DFT results

According to RPBE//rev-vdW-DF2, the elementary step cyclo[C(CHCH$_3$)CCHCHCH]* + O* -> cyclo[C(CHCH$_2$)CCHCHCH]* + OH* on the Ru(10-15) surface has an activation energy E$_a$ (reference: reactants adsorbed separately) of 1.05 eV.
At the RPBE//rev-vdW-DF2 level, the reaction BI* + H* → HI* + B* on Mo(321) (remark: only an estimate, as no saddle converged; the top lies below the separated reactants or products) shows an activation energy E$_a$ (reference: reactants adsorbed separately) of 0.59 eV.